Relaxed structures from a DFT study of Si on C's site at the Si core of the 90° Shockley partial in SiC (F-43m)

They can include metastable forms and reference structures, such as a clean host or a free molecule. Learned potentials proposed many of the starting structures, and made any amorphous part.

The defect in the dipole's cell (C287Si289), relaxed in r2SCAN:
576
Lattice="15.0888 -15.1411 0.0158 16.9147 15.1411 -0.0209 0 0 12.3218" pbc="T T T"
Si 17.448 -12.275 0.015
C 12.053 -10.415 0.011
C 17.39 -10.39 0.009
Si 13.835 -9.777 0.01
C 8.453 -7.904 0.03
C 13.825 -7.882 0.007
Si 15.609 -7.252 0.006
Si 10.247 -7.245 0.008
C 15.65 -5.362 0.006
C 20.928 -5.382 0.005
Si 22.7 -4.788 0.022
Si 6.598 -4.701 0.02
Si 12.103 -4.715 0.006
Si 17.437 -4.733 0.003
C 22.753 -2.903 0.023
C 27.837 -2.919 0.008
C 12.232 -2.823 0.016
C 17.547 -2.844 0.001
Si 2.822 -2.193 0.031
Si 14.058 -2.196 0.01
C 2.587 -0.303 0.041
C 14.312 -0.312 0.008
Si 0.79 0.326 0.01
Si 6.042 0.393 0.035
C 16.286 2.213 -0.001
C 27.266 2.155 0.006
Si 18.085 2.843 -0.005
Si 29.04 2.829 -0.006
Si 12.828 2.899 -0.001
C 18.155 4.734 0.001
C 23.551 4.677 0.031
C 12.867 4.764 0.005
Si 25.357 5.318 0.011
Si 14.63 5.377 0.003
Si 19.951 5.354 0.005
C 9.339 7.241 -0.003
C 14.633 7.254 0.006
C 19.965 7.253 0.003
Si 11.102 7.851 0.019
Si 16.396 7.886 0
Si 21.755 7.885 0.007
C 11.078 9.713 0.047
C 16.354 9.772 -0.003
C 21.727 9.789 -0.002
Si 12.822 10.353 0.006
Si 18.115 10.408 -0.005
C 17.994 12.297 -0.003
Si 14.46 12.907 -0.016
C 6.513 -2.807 0.071
Si 10.924 0.5 0.134
Si 23.545 2.752 0.067
Si 24.521 -2.326 0.17
C 25.054 -0.503 0.606
Si 8.815 0.503 1.16
C 26.585 -0.496 1.316
C 9.415 -2.732 1.45
C 13.047 -12.935 1.548
C 14.736 -10.404 1.549
C 20.028 -10.361 1.532
Si 16.503 -9.767 1.548
C 11.135 -7.888 1.55
C 16.492 -7.882 1.546
C 21.775 -7.882 1.537
Si 12.934 -7.254 1.549
Si 23.545 -7.295 1.55
Si 18.262 -7.249 1.543
C 18.295 -5.368 1.543
Si 20.07 -4.754 1.545
Si 9.372 -4.661 1.51
Si 14.781 -4.728 1.548
C 20.155 -2.87 1.539
Si 11.351 -2.15 1.528
Si 16.71 -2.203 1.542
C 22.175 -0.383 1.49
C 16.948 -0.317 1.528
Si 18.77 0.311 1.499
Si 30.161 0.312 1.513
C 3.257 2.235 1.533
C 13.652 2.221 1.541
C 18.966 2.2 1.529
C 8.451 2.318 1.463
Si 20.799 2.804 1.534
Si 4.979 2.913 1.52
Si 10.202 2.946 1.524
Si 15.43 2.851 1.54
C 15.497 4.737 1.542
C 20.849 4.71 1.543
C 26.247 4.658 1.543
C 10.22 4.794 1.538
Si 6.696 5.403 1.507
Si 11.989 5.38 1.544
Si 17.276 5.369 1.541
C 17.289 7.26 1.541
Si 13.744 7.871 1.547
Si 19.069 7.892 1.541
C 13.707 9.747 1.549
C 19.035 9.789 1.536
Si 15.454 10.394 1.538
Si 20.815 10.435 1.537
C 15.352 12.279 1.527
Si 17.085 12.931 1.53
C 16.87 14.823 1.523
Si 14.808 -12.293 1.552
Si 11.133 -9.806 1.553
Si 7.55 -7.236 1.562
C 12.976 -5.353 1.55
C 23.54 -5.447 1.559
C 7.555 -5.302 1.551
Si 25.288 -4.84 1.625
C 3.81 -2.807 1.56
C 14.897 -2.836 1.552
Si 21.927 -2.274 1.553
Si 26.958 -2.332 1.555
Si 5.608 -2.143 1.598
C 5.33 -0.251 1.621
C 11.763 -0.297 1.589
Si 3.468 0.348 1.566
Si 13.509 0.33 1.559
Si 26.269 2.722 1.554
Si 22.656 5.328 1.568
C 11.986 7.242 1.557
C 22.669 7.252 1.55
C 25.259 -2.998 1.714
C 24.385 2.104 1.657
Si 23.921 0.23 1.87
C 9.093 -0.274 2.894
Si 8.605 -2.103 3.022
C 29.266 -0.337 3.011
Si 21.346 0.268 3.019
Si 27.395 0.261 2.964
Si 7.579 2.947 3.013
C 7.579 4.801 3.041
C 15.71 -12.923 3.089
Si 17.46 -12.282 3.093
C 12.051 -10.424 3.089
C 17.392 -10.399 3.087
Si 13.834 -9.782 3.088
Si 19.147 -9.755 3.081
C 8.447 -7.888 3.097
C 13.827 -7.887 3.086
C 19.131 -7.885 3.083
Si 15.61 -7.255 3.085
Si 20.895 -7.274 3.08
Si 10.241 -7.232 3.085
C 15.653 -5.366 3.084
C 20.904 -5.417 3.085
C 10.263 -5.302 3.072
Si 22.669 -4.847 3.092
Si 12.088 -4.704 3.087
Si 17.438 -4.735 3.083
Si 6.655 -4.637 3.094
C 22.676 -3.021 3.089
C 27.836 -2.906 3.102
C 12.176 -2.805 3.096
C 17.548 -2.848 3.08
C 6.646 -2.667 3.093
Si 2.85 -2.194 3.089
Si 14.037 -2.19 3.09
Si 19.334 -2.224 3.077
C 2.61 -0.303 3.088
C 14.307 -0.306 3.11
C 19.554 -0.335 3.056
Si 0.809 0.326 3.071
Si 10.868 0.348 3.091
Si 16.114 0.325 3.085
C 11.018 2.238 3.059
C 16.291 2.213 3.077
C 21.662 2.156 3.096
C 27.242 2.158 3.065
C 5.821 2.358 3.069
Si 18.092 2.842 3.073
Si 29.029 2.818 3.061
Si 12.793 2.855 3.076
C 12.847 4.735 3.083
C 18.161 4.736 3.078
C 23.548 4.68 3.129
Si 25.355 5.323 3.087
Si 9.342 5.399 3.073
Si 14.619 5.363 3.082
Si 19.958 5.359 3.083
C 14.627 7.244 3.085
C 9.336 7.251 3.082
C 19.977 7.266 3.08
Si 11.105 7.845 3.102
Si 16.393 7.882 3.081
Si 21.772 7.907 3.085
C 11.086 9.697 3.129
C 16.353 9.77 3.077
C 21.761 9.833 3.076
Si 12.82 10.356 3.095
Si 18.116 10.408 3.074
C 18.009 12.298 3.065
Si 14.449 12.915 3.056
Si 6.008 0.509 3.219
Si 23.535 2.756 3.186
Si 24.356 -2.35 3.267
C 23.845 -0.516 3.731
Si 8.105 0.511 4.256
C 22.308 -0.504 4.405
C 26.729 -0.383 4.549
C 8.44 2.321 4.549
C 13.033 -12.938 4.622
Si 14.802 -12.298 4.627
C 14.732 -10.408 4.628
C 20.026 -10.357 4.629
Si 11.151 -9.784 4.629
Si 16.501 -9.77 4.626
C 11.145 -7.875 4.622
C 16.489 -7.885 4.626
C 21.777 -7.88 4.62
Si 18.259 -7.254 4.623
Si 23.546 -7.284 4.637
Si 7.548 -7.238 4.635
Si 12.94 -7.249 4.624
C 12.981 -5.353 4.619
C 18.29 -5.375 4.624
C 23.542 -5.43 4.645
C 7.554 -5.305 4.63
Si 20.063 -4.767 4.623
Si 9.369 -4.663 4.623
Si 14.784 -4.729 4.622
C 20.14 -2.894 4.621
C 3.792 -2.826 4.619
C 14.904 -2.84 4.618
C 9.408 -2.732 4.619
Si 21.909 -2.33 4.612
Si 26.953 -2.274 4.633
Si 11.309 -2.153 4.649
Si 16.712 -2.203 4.618
Si 5.571 -2.145 4.597
C 16.95 -0.318 4.619
Si 3.406 0.339 4.645
Si 13.447 0.341 4.645
Si 18.751 0.315 4.602
Si 30.141 0.309 4.569
C 3.25 2.235 4.623
C 13.642 2.223 4.62
C 18.954 2.205 4.616
Si 15.428 2.848 4.616
Si 20.779 2.819 4.621
Si 26.339 2.801 4.636
Si 4.975 2.918 4.618
Si 10.197 2.902 4.598
C 15.495 4.735 4.621
C 20.842 4.72 4.627
C 26.283 4.703 4.619
C 10.216 4.767 4.608
Si 22.65 5.339 4.649
Si 6.698 5.402 4.593
Si 11.984 5.37 4.626
Si 17.276 5.365 4.619
C 11.985 7.235 4.638
C 17.288 7.256 4.62
C 22.666 7.259 4.63
Si 13.744 7.866 4.627
Si 19.068 7.887 4.62
C 13.71 9.739 4.627
C 19.031 9.781 4.614
Si 15.453 10.395 4.615
Si 20.809 10.425 4.613
C 15.351 12.284 4.599
Si 17.085 12.932 4.596
C 16.871 14.825 4.581
Si 25.298 -4.829 4.684
C 25.273 -2.977 4.74
C 5.154 -0.278 4.678
C 11.586 -0.268 4.691
C 24.557 2.138 4.741
Si 24.986 0.256 4.954
C 7.817 -0.276 5.979
Si 21.518 0.258 6.048
C 10.282 -5.33 6.147
C 6.513 -2.808 6.101
C 12.234 -2.823 6.144
Si 8.322 -2.128 6.093
C 19.641 -0.338 6.102
C 29.353 -0.34 6.126
Si 16.106 0.325 6.149
Si 27.562 0.261 6.082
C 21.693 2.156 6.137
C 5.875 2.275 6.139
Si 7.592 2.941 6.101
C 7.58 4.794 6.127
Si 9.345 5.389 6.147
C 17.994 12.296 6.134
Si 14.46 12.907 6.143
C 15.7 -12.923 6.169
Si 17.448 -12.276 6.169
C 12.054 -10.415 6.171
C 17.39 -10.391 6.167
Si 13.835 -9.777 6.17
Si 19.145 -9.741 6.163
C 8.453 -7.903 6.166
C 13.825 -7.882 6.167
C 19.136 -7.868 6.164
Si 15.609 -7.252 6.166
Si 20.906 -7.255 6.162
Si 10.247 -7.245 6.161
C 15.65 -5.362 6.165
C 20.928 -5.382 6.167
Si 22.7 -4.788 6.183
Si 6.598 -4.701 6.165
Si 12.103 -4.715 6.157
Si 17.437 -4.733 6.164
C 22.753 -2.903 6.185
C 27.837 -2.919 6.168
C 17.547 -2.844 6.161
Si 2.822 -2.194 6.152
Si 14.059 -2.195 6.155
Si 19.343 -2.221 6.153
C 2.587 -0.303 6.184
C 14.312 -0.311 6.159
Si 0.79 0.326 6.159
Si 6.036 0.389 6.166
C 16.286 2.213 6.157
C 27.266 2.155 6.166
C 11.079 2.35 6.152
Si 18.085 2.843 6.155
Si 23.545 2.753 6.226
Si 29.04 2.829 6.154
Si 12.832 2.901 6.16
C 18.156 4.734 6.161
C 23.551 4.677 6.188
C 12.869 4.766 6.166
Si 25.357 5.319 6.16
Si 14.631 5.378 6.163
Si 19.951 5.354 6.166
C 9.339 7.242 6.157
C 14.633 7.255 6.166
C 19.965 7.252 6.164
Si 11.102 7.851 6.18
Si 16.396 7.887 6.16
Si 21.755 7.885 6.168
C 11.078 9.713 6.208
C 16.354 9.772 6.156
C 21.726 9.789 6.157
Si 12.822 10.354 6.166
Si 18.115 10.408 6.152
Si 24.521 -2.326 6.331
Si 10.93 0.504 6.294
C 25.054 -0.503 6.767
Si 8.836 0.517 7.324
Si 5.466 -2.081 7.543
C 26.586 -0.495 7.478
C 9.504 -2.725 7.576
C 8.456 2.325 7.625
C 13.047 -12.935 7.707
Si 14.807 -12.292 7.71
C 14.735 -10.403 7.709
C 20.028 -10.367 7.693
Si 11.132 -9.805 7.712
Si 16.502 -9.766 7.707
C 11.133 -7.887 7.707
C 16.491 -7.881 7.706
C 21.775 -7.883 7.699
Si 7.558 -7.264 7.702
Si 12.933 -7.253 7.708
Si 23.545 -7.295 7.711
Si 18.262 -7.249 7.705
C 7.571 -5.352 7.677
C 12.974 -5.351 7.707
C 18.295 -5.368 7.704
C 23.541 -5.448 7.72
Si 20.069 -4.754 7.706
Si 9.386 -4.664 7.667
Si 14.779 -4.727 7.706
C 20.153 -2.87 7.701
C 3.745 -2.818 7.684
C 14.894 -2.834 7.706
Si 21.926 -2.274 7.715
Si 26.96 -2.331 7.716
Si 16.708 -2.202 7.699
Si 11.398 -2.149 7.663
C 22.174 -0.383 7.65
C 11.786 -0.29 7.742
C 16.947 -0.316 7.686
C 5.263 -0.204 7.733
Si 13.524 0.335 7.715
Si 18.769 0.311 7.658
Si 30.164 0.312 7.672
Si 3.44 0.369 7.712
C 3.243 2.248 7.692
C 13.659 2.225 7.701
C 18.965 2.198 7.689
Si 26.269 2.723 7.713
Si 20.798 2.801 7.694
Si 4.977 2.902 7.679
Si 15.434 2.852 7.7
Si 10.209 2.953 7.685
C 15.498 4.738 7.703
C 20.847 4.705 7.704
C 26.246 4.66 7.699
C 10.222 4.799 7.699
Si 22.655 5.321 7.727
Si 6.695 5.401 7.669
Si 11.992 5.383 7.705
Si 17.276 5.367 7.702
C 11.987 7.244 7.717
C 22.668 7.241 7.709
C 17.286 7.258 7.702
Si 13.746 7.873 7.708
Si 19.065 7.886 7.702
C 13.708 9.749 7.71
C 19.029 9.783 7.697
Si 15.455 10.395 7.698
Si 20.808 10.424 7.693
C 15.357 12.28 7.685
Si 17.091 12.932 7.683
C 16.875 14.824 7.679
Si 25.289 -4.84 7.786
C 24.385 2.104 7.817
C 25.26 -2.997 7.876
Si 23.921 0.23 8.03
C 9.187 -0.201 9.062
Si 27.397 0.263 9.125
C 12.05 -10.422 9.25
C 17.389 -10.393 9.248
Si 13.833 -9.78 9.249
Si 19.147 -9.758 9.242
C 13.824 -7.885 9.247
C 19.131 -7.887 9.243
Si 15.609 -7.253 9.246
Si 20.895 -7.274 9.241
Si 10.24 -7.235 9.245
C 15.65 -5.364 9.245
C 20.904 -5.417 9.246
C 10.267 -5.304 9.233
Si 12.093 -4.701 9.248
Si 17.436 -4.733 9.244
C 17.543 -2.846 9.241
Si 19.331 -2.223 9.238
Si 8.888 -2.017 9.177
C 19.552 -0.336 9.217
C 29.27 -0.337 9.172
Si 0.807 0.327 9.232
Si 16.118 0.325 9.246
Si 21.344 0.267 9.18
C 16.292 2.212 9.239
C 27.241 2.161 9.226
C 5.819 2.336 9.229
C 11.041 2.263 9.221
Si 18.091 2.838 9.234
Si 29.029 2.819 9.222
Si 7.575 2.941 9.174
Si 12.808 2.869 9.238
C 12.854 4.744 9.244
C 18.157 4.73 9.239
C 7.577 4.797 9.203
Si 19.952 5.347 9.244
Si 25.355 5.319 9.248
Si 9.341 5.397 9.234
Si 14.623 5.367 9.243
C 14.628 7.247 9.246
C 19.964 7.246 9.241
C 9.336 7.25 9.243
Si 16.393 7.883 9.242
Si 21.753 7.874 9.247
C 16.353 9.771 9.238
C 21.73 9.781 9.237
Si 18.115 10.408 9.235
C 18.007 12.299 9.226
Si 14.455 12.916 9.217
C 15.705 -12.922 9.25
Si 17.451 -12.273 9.253
C 8.447 -7.896 9.257
Si 6.66 -4.837 9.258
Si 22.669 -4.847 9.253
C 22.676 -3.021 9.25
C 27.841 -2.905 9.263
C 12.191 -2.801 9.256
Si 6.721 -2.592 9.264
Si 2.841 -2.184 9.25
Si 14.046 -2.187 9.251
C 2.608 -0.292 9.25
C 14.314 -0.304 9.271
Si 10.929 0.388 9.254
C 21.661 2.154 9.258
Si 23.534 2.753 9.347
C 23.547 4.676 9.29
Si 11.105 7.845 9.263
C 11.087 9.697 9.29
Si 12.822 10.357 9.255
Si 24.356 -2.35 9.428
Si 5.988 0.468 9.371
C 23.845 -0.516 9.892
Si 8.108 0.495 10.399
C 22.307 -0.504 10.566
C 26.73 -0.383 10.709
Si 30.143 0.31 10.732
C 8.435 2.312 10.707
C 16.875 14.827 10.747
C 13.032 -12.938 10.784
Si 14.801 -12.298 10.79
C 14.731 -10.407 10.79
C 20.027 -10.364 10.79
Si 11.15 -9.783 10.791
Si 16.5 -9.769 10.789
C 11.143 -7.874 10.785
C 16.488 -7.884 10.787
C 21.777 -7.881 10.781
Si 7.558 -7.267 10.818
Si 18.259 -7.253 10.783
Si 23.545 -7.285 10.798
Si 12.938 -7.247 10.787
C 7.572 -5.36 10.829
C 12.979 -5.351 10.784
C 18.289 -5.375 10.785
C 23.543 -5.431 10.806
Si 20.062 -4.767 10.784
Si 25.298 -4.829 10.845
Si 9.384 -4.667 10.788
Si 14.783 -4.727 10.785
C 20.139 -2.894 10.782
C 3.733 -2.831 10.817
C 14.9 -2.838 10.786
C 9.492 -2.727 10.814
Si 21.908 -2.33 10.772
Si 26.954 -2.274 10.793
Si 11.354 -2.152 10.834
Si 16.71 -2.203 10.783
C 16.95 -0.317 10.783
Si 13.461 0.344 10.812
Si 18.75 0.315 10.764
Si 3.379 0.367 10.821
C 13.648 2.226 10.783
C 18.953 2.204 10.778
C 3.237 2.25 10.784
Si 15.432 2.849 10.779
Si 20.778 2.816 10.783
Si 26.339 2.803 10.799
Si 4.974 2.908 10.78
Si 10.195 2.9 10.757
C 15.496 4.736 10.783
C 20.84 4.715 10.789
C 26.281 4.705 10.784
C 10.214 4.766 10.77
Si 22.648 5.332 10.812
Si 6.697 5.399 10.753
Si 11.984 5.37 10.787
Si 17.275 5.364 10.781
C 11.984 7.235 10.799
C 22.665 7.247 10.794
C 17.285 7.254 10.782
Si 13.744 7.866 10.788
Si 19.064 7.883 10.781
C 13.71 9.74 10.789
C 19.027 9.778 10.775
Si 15.454 10.395 10.777
Si 20.804 10.418 10.78
C 15.356 12.285 10.764
Si 17.092 12.933 10.765
C 25.274 -2.977 10.901
C 11.613 -0.262 10.858
C 5.113 -0.216 10.889
C 24.557 2.138 10.903
Si 5.433 -2.07 10.977
Si 24.986 0.256 11.115
C 7.815 -0.282 12.118
Si 21.518 0.258 12.21
Si 27.562 0.261 12.243
C 15.7 -12.922 12.334
Si 19.146 -9.741 12.323
C 19.136 -7.868 12.324
Si 20.906 -7.255 12.322
C 10.283 -5.331 12.318
Si 19.343 -2.221 12.314
Si 8.322 -2.132 12.256
C 19.641 -0.338 12.264
C 29.353 -0.34 12.288
Si 16.106 0.325 12.316
C 21.693 2.155 12.3
C 5.875 2.277 12.313
C 11.074 2.346 12.313
Si 7.591 2.938 12.261
C 7.58 4.793 12.288
Si 9.344 5.388 12.308
